DFT results

optB88-vdW//rev-vdW-DF2 gives Ni(PF3)3 adsorbed on Ni/Si-terminated NiSi(111) (remark: the same calculation in rev-vdW-DF2 missed its lab check) a formation energy ΔEf with respect to solid nickel and gaseous HF, PH3 and H2 of -7.49 eV.